Simulation summary

compound, space group, system, method, remark, result
HfSiC2, P63mc, "(11-20) surface, 8.3 Å film", HSE06@PBE, -, ionization energy 4.24 eV
GeSi5N8, R-3m, "neutral N vacancy (next to 4 Si), 28-atom cell, from the pure elements", AM05, doubtful: it includes the strain energy of another functional's geometry, defect formation energy 5.40 eV